DFT results

hexagonal LiCaAs (P-6m2, hexagonal) by WC (remark: doubtful: the gap is so narrow that the bands may be inverted) → CBM effective mass 0.60 m₀
tetragonal Sc2HfZnN (P4/mmm, tetragonal) by PBEsol+SOC → density of states within about 0.2 eV of the Fermi energy 0.378 states/eV per atom
monoclinic K2ThSnSe2S2 (P2/m, monoclinic) by PET-MAD-S 1.6+D3(BJ) (machine-learned potential) → Hill shear modulus 23.66 GPa, Young's modulus E in the Hill approximation 58.07 GPa, highest zone-center phonon frequency of the computed cell 269.9 1/cm, energy of mixing ΔE_mix (reference states: K2ThSnSe4 and K2ThSnS4, both in space group P2/m) 19.15 meV/atom, VRH Poisson's ratio 0.227, longitudinal acoustic velocity (polycrystalline average) 3.805 km/s
tetragonal Co2VSi2 (I4/mmm, tetragonal) by r²SCAN → softest optical mode frequency at q = 0 (negative if unstable) 128.3 1/cm
orthorhombic BaAg2SnS4 (I222, orthorhombic), uniaxial strain ε = -3.6% along [010] by r2SCAN+D3(BJ) → computed Eg (direct) 1.507 eV
alpha-elemental tin (Fd-3m, cubic), +3% (001) biaxial strain by HSE (remark: doubtful) → computed Eg (direct) 0.433 eV; vs lab value: unstrained Sn (α, Fd-3m): band gap = 0.0 eV (300 K)
monoclinic SrBi2O4 (C2/m, monoclinic), uniaxial strain ε = +2% along [001] by HSE06+D3(BJ) → computed Eg (direct) 3.838 eV, total energy per atom referenced to zero strain 0.664 meV/atom, applied uniaxial stress (σ > 0 for tension) 0.576 GPa
tetragonal ordered ZrTe0.75Se0.25 (I4mm, tetragonal) by r2SCAN+D3(BJ)-ATM → density of states within about 0.4 eV of the Fermi energy 0.537 states/eV per atom, energy of mixing ΔE_mix (reference states: ZrTe and ZrSe, both in space group P4/nmm) 16.23 meV/atom